DFT results

Within r2SCAN ΔSCF on r2SCAN+rVV10 geometries, an O atom (bonded to N, and to W of the surface) of intact adsorbed NO on adsorbate-free W(110) (adsorbed at a surface density of 0.88 × 10¹⁴ per cm²) (remark: its lab check passed, but had no case like this; at best metastable, as a reacted form is lower) is found to have an O 1s core-level binding energy (CLBE, Fermi-level reference, aligned to one measured peak) of 530.76 eV.
Within harmonic transition-state theory on rev-vdW-DF2, the loss of one H atom from adsorbed AlH(CH3)2 to the Al/Rh-terminated RhAl(110) surface, leaving Al(CH3)2* and H* (remark: this method missed its lab check on barriers) is found to have a log10 of the backward rate constant in site⁻¹ s⁻¹ at 300 °C and unit coverages of 13.1 and a log10 γ at 300 °C, γ = reaction probability per gas-surface collision of 0.0.
a C dangling bond (backed by three Si) near the interface of SiO2 on the polar faces of 4H-SiC (model 4) (0.8 Å into the 4H-SiC from interface 2, the C face, (000-1), of 4H-SiC against SiO2, total charge 0, reaction: C• + H2 → C-H + H) was studied in RPBE (remark: one path at one site in one model; the same calculation in HSE06 missed its lab check), where its transition-state energy relative to the isolated neutral dangling bond and gas-phase H2 equals 1.32 eV and its reaction energy from isolated reactants to isolated products equals 0.42 eV.
An O atom (neighbours Ga at 1.85 Å (which has 4 O), Zn at 2.01 Å (4 O), Ga at 2.09 Å (5 O), Zn at 2.21 Å (5 O); 3.75 Å from the defect) at an O vacancy (charge 0; the missing O was bonded to 2 In and 1 Zn; nearest metals In at 1.8 Å, In at 1.8 Å, Zn at 2.9 Å, Zn at 3.4 Å and Ga at 3.6 Å) in amorphous InGaZnO4 (1 eV line broadening, absolute energy scale set by the measured peak of ZnO) was studied in r2SCAN with half a core hole (remark: such values missed their lab check; a learned potential made the glass), where its X-ray absorption onset E_onset at the O K edge (0.25 Mb criterion) equals 532.14 eV, its centre of gravity of the oxygen K-edge X-ray absorption spectrum over 528–548 eV equals 539.06 eV, its location of the 1st of 3 maxima in the O K-edge absorption cross-section equals 534.5 eV, its E_peak (O K-edge XAS, 2nd of 3 peaks) equals 539.1 eV and its energy position of peak 3 of 3 in the O K-edge absorption spectrum equals 546.7 eV.
the reaction CH3CHC(O)CHCHC* → CH2CHC(O)CHCHC* + H* on Rh(211) was studied in rev-vdW-DF2 (remark: not checked against measurements), where its reaction energy with each species adsorbed separately equals -0.39 eV.
Within r2SCAN, an In atom (bonded to 6 O; to 5 O without the defect; 3.03 Å from the defect) at interstitial H (charge -1; as a hydroxyl; nearest metals Ga at 2.4 Å, In at 2.7 Å, In at 2.7 Å, In at 2.8 Å and In at 2.8 Å) in amorphous In-Ga-Zn oxide (In:Ga:Zn = 2:1:1) (remark: such values missed their lab check, which had only other elements; a learned potential made the glass; metals trap two of the electrons, and in HSE06 such forms are almost never as stable as charge +1) is found to have a C_Q (e²qQ/h) of ¹¹⁵In of -319 MHz and an electric field gradient asymmetry parameter of 0.63.
Within PBE0-D3(BJ), the gas-phase reaction As(OtBu)3 + NH3 → As(NH2)(OtBu)2 + tBuOH is found to have a transition-state imaginary wavenumber (magnitude) of 320 cm^-1, a N-H distance of the breaking bond at the TS of 1.435 angstrom, an As-O distance of the breaking bond at the TS of 2.161 angstrom, a dTS(O-H), forming bond of 1.074 angstrom and a dTS(As-N), forming bond of 2.107 angstrom.
A surface Ti atom (bonded to 5 N, and to C of the adsorbate; level with the adsorbate-free surface's top heavy atom) beside intact adsorbed MeCHO on bare TiN(100) (coverage 0.86 per nm²) was studied in PBEsol ΔSCF on r2SCAN+rVV10 geometries (remark: its lab check passed, but had no case like this; its calibration, in a metal, may not carry over), where its Ti 2p3/2 core-level binding energy (CLBE, Fermi-level reference, aligned to one measured peak) equals 454.88 eV.
Within rev-vdW-DF2, CoH adsorbed on Co/Si-terminated CoSi(100) is found to have a net QTAIM charge on the adsorbate of -0.39 e, a work function change upon adsorption at one adsorbate per 1.17 nm² of -0.05 eV and a highest harmonic vibrational frequency of the adsorbate of 1362 cm^-1.
Within B2GP-PLYP-D3(BJ)//ωB97X-D3(BJ), the formation of the AsBr2⁺/F⁻ ion pair in electron collisions with free AsFBr2 molecules (remark: not checked against measurements) is found to have a thermochemical threshold at 0 K of 9.37 eV.
Within HSE06 on r2SCAN geometries, an O atom (bonded to 2 In and 2 Zn at 2.13 to 2.25 Å) in amorphous In-Ga-Zn oxide (In:Ga:Zn = 2:1:3) (defect-free, quenched sample 2) (remark: such values missed their lab check; a learned potential made the glass) is found to have a ¹⁷O NMR quadrupolar coupling parameter C_Q of 3.25 MHz.
A vacant O site in baddeleyite-type HfO2 (charge +2, on the O site with 3 Hf at 2.04 to 2.14 Å, atom: O with 4 Hf at 2.08 to 2.40 Å, 2.1 Å from the defect) was studied in r2SCAN, where its ground-state partial charge on oxygen from Bader analysis equals -1.37 e and its change in O Bader charge relative to the perfect crystal equals -0.02 e.